First-principles data

PET-OMat-S (machine-learned potential) gives tetragonal Zn4TeSSe2 (#82) (superlattice with a 1 + 1 repeat) a formation energy of -0.7 eV/atom.
BLYP predicts that cadmium magnesium sulfide (Cd$_3$MgS$_4$) (R3m) (remark: doubtful: it includes the strain energy of another functional's geometry) has a formation energy of -1.0 eV/atom.
r2SCAN meta-GGA gives Mg$_2$SiGeO$_6$ (C2/m) (1 + 1 superlattice) a formation energy of -2.6 eV/atom.
r2SCAN meta-GGA predicts that AuIn4Sb (R-3m) has a formation energy of -0.1 eV/atom.
DFT (PBEsol) predicts that AgCu6In (P-6m2) has a formation energy of 0.0 eV/atom.
DFT (PBEsol) predicts that BaPt2Cu2Au (Cccm) has a formation energy of -0.3 eV/atom.
r²SCAN+rVV10 predicts that SnNi$_2$La$_2$SiN$_2$ (P4mm) (1 + 1 superlattice) has a formation energy of -1.0 eV/atom.
DFT (PBEsol) gives Mg$_2$ZnAl$_2$ intermetallic (P2/m) a formation energy of 0.0 eV/atom.
r2SCAN meta-GGA gives barium copper gold arsenide (Ba$_4$CuAuAs$_2$) (P4/mmm) (1 + 1 superlattice) a formation energy of -0.9 eV/atom.
DFT (PBEsol) gives W2CoIr (Pmma) (2 + 2 superlattice) a formation energy of -0.1 eV/atom.
mBEEF gives LaYAg$_2$ intermetallic (Fm-3m) (remark: doubtful: it includes the strain energy of another functional's geometry) a formation energy of -0.4 eV/atom.
r2SCAN meta-GGA predicts that Ag2In (Cmcm) has a formation energy of 0.0 eV/atom.
SCAN predicts that magnesium zirconium titanium oxide (Mg$_2$ZrTiO$_6$) (R3) (2 + 2 superlattice) (remark: doubtful: it includes the strain energy of another functional's geometry) has a formation energy of -3.4 eV/atom.
DFT (PBEsol) gives U2CuNiP4 (P-4m2) (1 + 1 superlattice) a formation energy of -0.7 eV/atom.
HSE06 hybrid DFT predicts that Ni$_3$Pd$_3$Cd$_2$ intermetallic (P-3m1) (2 + 2 superlattice) has a formation energy of -0.2 eV/atom.
r2SCAN meta-GGA predicts that LaAuAlGa2 (Imm2) has a formation energy of -0.8 eV/atom.
r²SCAN+rVV10 predicts that a sheet of Sb2S2Te has a formation energy of -0.1 eV/atom.
revTPSS gives zirconium nickel silicide (ZrNi$_2$Si$_2$) (I4/mmm) (remark: doubtful: it includes the strain energy of another functional's geometry) a formation energy of -0.9 eV/atom.
PET-OMat-S+D3(BJ) (machine-learned potential) predicts that Ti$_2$Fe$_4$SiGe (P4/mmm) (1 + 1 superlattice) has a formation energy of -0.7 eV/atom.
r²SCAN-L predicts that Hf$_3$Zr$_3$PtPd intermetallic (R3) (1 + 1 superlattice) (remark: doubtful: it includes the strain energy of another functional's geometry) has a formation energy of -0.4 eV/atom.
DFT (PBEsol) predicts that HfTaW2Si2 (Fmm2) has a formation energy of -0.4 eV/atom.
r²SCAN+rVV10 gives Ti$_2$Zn$_3$Rh$_3$ intermetallic (R-3m) (1 + 1 superlattice) (remark: doubtful: it includes the strain energy of another functional's geometry) a formation energy of -0.5 eV/atom.
HSE06 hybrid DFT gives Sc$_4$Ir$_2$CoNi intermetallic (R-3m) (1 + 1 superlattice) a formation energy of -0.8 eV/atom.
DFT (PBEsol) predicts that LaMn$_2$ intermetallic (Fd-3m) (remark: not the ground state) has a formation energy of 0.3 eV/atom.